First-principles data

Calculations on the elementary reaction SiH3CH3* → SiH2CH3* + H* on the Si-terminated (111) surface of C54-phase TiSi2 at a preadsorbed F coverage of 15.4 nm⁻² (1.36 nm² cell) with optB88-vdW//rev-vdW-DF2 (remark: the same calculation in rev-vdW-DF2 missed its lab check on clean surfaces' barriers; the layer has a lower arrangement that the search missed; the surface itself rearranges; counts from the reactant's rearranged layer; the top may be too high, as its layer is in a higher form than the reactant's; may include a further rebuilding of the surface) yield an energy of the transition state relative to the gas-phase reactant of 1.68 eV.
Calculations on H atom on Ni-terminated δ-Ni2Si(100) with axes b < a < c and a CH3 precoverage of 7.6 nm⁻² (1.05 nm² cell) with r2SCAN+rVV10//rev-vdW-DF2 (remark: the same calculation in rev-vdW-DF2 missed its lab check on clean surfaces; the search may have missed a lower arrangement of the layer) yield a formation energy (against H2(g)) of -0.15 eV and a change in adsorption energy from the clean surface (positive if weaker) of 0.19 eV.
Calculations on the gas-phase reaction Ta(SiH3)F4 → TaF4 + SiH3 with a collision-limit estimate on r2SCAN-D4//PBE0-D3(BJ) (remark: not checked against measurements) yield a log10 of an upper bound on the high-pressure rate constant in s⁻¹ (200 °C) of -5.8, a log10 of an upper bound on the high-pressure rate constant in s⁻¹ (300 °C) of -1.7 and a log10 of an upper bound on the high-pressure rate constant in s⁻¹ (400 °C) of 1.2.
Calculations on the dissociation of CH2N* into HCN* and H* on the Al-terminated θ-CuAl2(001) surface precovered with 8.2 N atoms/nm² (1.46 nm² cell) with RPBE//rev-vdW-DF2 (remark: the surface itself rearranges; the layer rearranges into a higher form than its reference, and a lower one may exist; the layer has a lower arrangement that the search missed; the search may have missed a lower arrangement of the layer; may include a further rebuilding of the surface) yield an activation barrier from the adsorbed reactant of 1.21 eV.
With LAK on r2SCAN geometries, we obtain for an O atom (bonded to 2 In and 1 Zn at 1.89 to 2.12 Å) in amorphous multicomponent oxide with In, Ga and Zn cations in a mole ratio of 5:1:3 (defect-free, quenched sample 5) (remark: such values missed their lab check; a learned potential made the glass) a quadrupole coupling C_Q of ¹⁷O of 3.93 MHz.
Calculations on P on W's site in free-standing monolayer 2H-WS2 with rev-vdW-DF2 (remark: such values missed their lab check) yield a transition level above valence band (+1/0) of -0.06 eV, a transition level below conduction band (+1/0) of 1.92 eV, a transition level relative to the vacuum level (+1/0) of -5.99 eV, a transition level above valence band (0/-1) of 0.94 eV, a transition level below conduction band (0/-1) of 0.93 eV and a transition level relative to the vacuum level (0/-1) of -4.99 eV.
Calculations on a single Nb adatom at a close-packed step of W(110) with transition-state theory on r2SCAN+rVV10 (remark: this method missed its lab check on barriers; the slab's magnetism may be an artefact) yield a rate per path of descending the step by a hop (25 °C) of 1.2e-21 s⁻¹, a rate per path of descending the step by a hop (100 °C) of 6e-15 s⁻¹, a rate per path of descending the step by a hop (250 °C) of 2.7e-07 s⁻¹ and a rate per path of descending the step by a hop (400 °C) of 0.0047 s⁻¹.
With ωB97X-D3(BJ), we obtain for the transition state of the gas-phase protolysis Mo((CH3)3CN)2Cl2 + HCOOH → Mo((CH3)3CN)2(HCOO)Cl + HCl (singlet path) a Mo-Cl distance (breaking bond) of 3.16 Å, a Mo-Cl Mayer bond order (breaking bond) of 0.28, a H-O distance (breaking bond) of 1.51 Å, a H-O Mayer bond order (breaking bond) of 0.18, a Mo-O distance (forming bond) of 2.01 Å and a Mo-O Mayer bond order (forming bond) of 0.47.
Calculations on an O atom (bonded to 2 In and 2 Ga at 1.96 to 2.16 Å) in amorphous In-Ga mixed oxide with a molar In-to-Ga ratio of 1:2 (defect-free, quenched sample 8) with r2SCAN with semicore states (remark: such values missed their lab check; a learned potential made the glass; the sign means little, as η is near 1) yield a quadrupole coupling C_Q of ¹⁷O of -1.56 MHz.
With LDA + Kubo-Greenwood on PBEsol geometries, we obtain for randomly placed Re atoms on Al sites in Al (space group Fm-3m) (12.0 per 100 lattice sites, atoms at rest, averaged over directions) a residual resistivity of 92.2 μΩ cm and a residual resistivity per defect concentration of 7.7 μΩ cm per % of sites.
With B3LYP-D4/C-PCM with 12 explicit outer waters, we obtain for the aqueous [Ru(C2H6NO)(C2H7NO)(H2O)2]²⁺ ion (octahedral, doublet, ligand bound by 1 alcohol O, 1 alcohol OH and 2 amine N, protonated at coordinated alcohol O; ligand, in any protonation state: ethanolamine) a mean bond length from Ru to the ligand's alcohol O of 1.951 Å, a mean bond length from Ru to the ligand's amine N of 2.080 Å, a mean bond length from Ru to the ligand's alcohol OH of 2.138 Å, a mean bond length from Ru to water of 2.098 Å, a number of hydrogen bonds donated to the outer waters of 8 and a number of hydrogen bonds accepted from the outer waters of 2.
With r2SCAN+rVV10, we obtain for pseudomorphic Al on bare cubic TaN(100) (remark: this method missed its lab check on wetting; depends on the slab's thickness, as the crystal is unstable; includes a change of the substrate itself; a soft, vacancy-free slab, unlike the real crystal) an energy per atom to add monolayer 1 from the unstrained bulk metal (negative if it wets) of -0.06 eV, an energy per atom to add monolayer 2 from the unstrained bulk metal of 0.11 eV and a change in surface energy from the first monolayer, against the bulk metal of -0.10 J/m².
Calculations on Ga(CH3)3 adsorbed on the clean TiC(100) surface (coverage 0.82 per nm², intact) with r2SCAN+rVV10 (remark: this method missed its lab check; at best metastable, as a reacted form is lower in r2SCAN+rVV10) yield an adsorption energy (negative if bound) of -1.54 eV.
With r2SCAN on HSE06 geometries, we obtain for F on O's site next to N on O's site in monoclinic ZrO2 (space group P21/c) (charge +1, spin 1/2, on the O site with 3 Zr at a mean 2.09 Å and the O site with 3 Zr at a mean 2.09 Å, about C1 symmetry, nucleus: O with 3 Zr at 2.06 to 2.15 Å, 2.87 Å from the atom with the most spin) (remark: this charge is never the stable one) a net spin on the atom (in its Voronoi cell) of 0.024 electrons.
Calculations on Hf hopping along the coincidence-site interface of Cu(111) with Si-terminated cubic 3C-SiC(111) (matched at 13:9 surface cells, rotated by 13.9°, SiC strained by -1.4% and -1.4%) with RPBE (remark: the same calculation in r2SCAN missed its lab check; an idealized interface) yield a migration barrier of the pair of substitutional Hf and a vacancy on Cu sites (along [-101]) of 1.19 eV and a migration barrier of the pair of substitutional Hf and a vacancy on Cu sites (along [1-21]) of 1.19 eV.
With RPBE//rev-vdW-DF2, we obtain for Al(C2H5)3Cl adsorbed on RuAl(110) exposing both Al and Ru atoms (remark: the same calculation in rev-vdW-DF2 missed its lab check; a bond is so stretched that an adsorbate may be little more than its pieces; some starts fell apart, so it may be short-lived) a formation energy (against Al(s), CH4(g), HCl(g) and H2(g)) of 4.05 eV.
With HSE06 hybrid DFT, we obtain for a zirconium atom occupying a hafnium lattice site adjacent to a niobium atom occupying a hafnium lattice site in baddeleyite-type HfO2 (charge 0, spin 1/2, about C1 symmetry, nucleus: Hf with 7 O at 2.05 to 2.24 Å, 3.39 Å from the atom with the most spin) a net spin on the atom (in its Voronoi cell) of 0.005 electrons and a net d spin on the atom (in its PAW sphere) of 0.005 electrons.
Calculations on the reaction O-AlCl2* + H2 → O-AlHCl* + HCl (co-reactant's ligand exchange; following O-H* + AlCl3 → O-AlCl2* + HCl; the grafted Al is bonded to one O and one OH of the surface) on α-cristobalite SiO2(101) slab with 4.9 single Si–OH groups per square nanometer of surface (1.63 nm² cell) with HSE06-D3(BJ)//r2SCAN+rVV10 (remark: r2SCAN+rVV10 missed its lab check on barriers) yield an activation barrier (from the adsorbed state) of 1.87 eV, a transition-state energy (relative to the separated reactants) of 1.75 eV and a reverse barrier (from the adsorbed products) of 0.58 eV.
Calculations on interstitial Li in FeSi-type RuSi (space group P213) (with the pure elements as reservoirs) with r2SCAN with HSE06 band edges (remark: an unsure finite-size correction; a lower state may be missing; not checked against measurements) yield a formation energy with Fermi level in mid gap of 2.58 eV and a most stable charge with Fermi level in mid gap of 1 e.
With HSE06 (relaxed in HSE06) + transition-state theory with r2SCAN prefactors, we obtain for interstitial oxygen in amorphous gallium zinc oxide (Ga:Zn = 1:1) (mean over sites) (remark: a learned potential made the glass; not checked against measurements; it may sooner change its charge at most sites; a lower hop is often missed) a log10 of the lowest-barrier hop's rate per second (charge 0, the O-O bond passes to another pair of O, at 100 °C) of -5.7, a log10 of the lowest-barrier hop's rate per second (charge 0, the O-O bond passes to another pair of O, at 250 °C) of -0.3 and a log10 of the lowest-barrier hop's rate per second (charge 0, the O-O bond passes to another pair of O, at 400 °C) of 2.7.
Calculations on an In atom (bonded to 6 O; 2.98 Å from the defect) at interstitial H (charge +1; as a hydroxyl; nearest metals Zn at 2.3 Å, Zn at 2.4 Å, Ga at 2.4 Å, Ga at 2.5 Å and In at 3.0 Å) in amorphous multicomponent oxide with In, Ga and Zn cations in a mole ratio of 2:3:1 with HSE06 on r2SCAN geometries (remark: such values missed their lab check, which had only other elements; a learned potential made the glass) yield a quadrupole coupling C_Q of ¹¹⁵In of 229 MHz.
With LAK on r2SCAN geometries, we obtain for an O atom (bonded to 3 In; 2.96 Å from the defect) at an O vacancy with one H 3.6 Å away (charge -1; as H on metal; the missing O was bonded to 3 In and 1 Ga; the metals nearest to the vacant site are Ga at 1.3 Å, In at 1.7 Å, In at 2.6 Å, In at 2.6 Å and In at 3.7 Å) in amorphous In-Ga mixed oxide with a molar In-to-Ga ratio of 3:1 (remark: such values missed their lab check; a learned potential made the glass; metals trap two of the electrons, and in HSE06 such forms are almost never as stable as charge +1) a quadrupole coupling C_Q of ¹⁷O of 4.40 MHz.
Calculations on the etch step (*Si)SiF3 + Cl(g) → *Si• + SiClF3(g) (Cl• breaking the last Si-Si back bond; once the site has reacted with 2 F2) on Si(111) covered by 1 ML F (one per top Si atom) (1.15 nm² cell) with HSE06-D3(BJ)//r2SCAN+rVV10 (remark: not checked against measurements; an adsorbed atom starts beneath the surface; without the halogen atom's spin-orbit coupling) yield an adsorption energy before reaction (negative if bound) of -0.07 eV and a reaction energy (from the separated reactants to the separated products) of -2.82 eV.
With PBEsol on HSE06 geometries, we obtain for a titanium atom occupying a gallium lattice site adjacent to a germanium atom occupying a gallium lattice site in monoclinic Ga2O3 (charge +1, spin 1/2, on the Ga site with 4 O at a mean 1.84 Å and the Ga site with 6 O at a mean 2.00 Å, about C1 symmetry, nucleus: Ga with 4 O at 1.83 to 1.87 Å, 3.43 Å from the atom with the most spin) (remark: rough, as it's sensitive to the k-mesh; the isotropic part lacks core polarization) an isotropic ⁶⁹Ga hyperfine coupling a of 1.03 MHz and an axial ⁶⁹Ga hyperfine coupling b (A∥ = a + 2b) of 0.45 MHz.